O$_2$Ti$_3$VZr$_2$ (Imm2, No. 44), uniaxial ε_[010] = -3.6%, ε$_⊥$ = 0
functional: r2SCAN
remark: without LO-TO splitting
highest zone-center phonon frequency: 564 cm-1